Calculated properties

DFT-r2SCAN predicts that BaIrNiCu [R3m] (+1.6% biaxial strain in the (0001) plane, other dimensions held) has a min. optical phonon freq. at Γ (imag. as negative) of 43.59 cm⁻¹.
DFT-PBEsol predicts that monoclinic GeSSe [Cc, #9] has a min. optical phonon freq. at Γ (imag. as negative) of 58.93 cm⁻¹, an orientationally averaged electronic relative permittivity εr,∞ of 7.073, an average κL at 300 K of 3.093 W m⁻¹ K⁻¹, an average κL at 300 K (isotopically pure) of 3.171 W m⁻¹ K⁻¹ and a polarization-averaged long-wavelength refractive index of 2.659.
DFT-PBEsol predicts that tetragonal Rh2IrSb [I4/mmm, #139] (on the lattice of Rh2CoSb) has a min. optical phonon freq. at Γ (imag. as negative) of 160.1 cm⁻¹.
rVV10 gives hexagonal MoTaSe4 [P-6m2, #187] (on the lattice of MoVSe4) a min. optical phonon freq. at Γ (imag. as negative) of 22.98 cm⁻¹.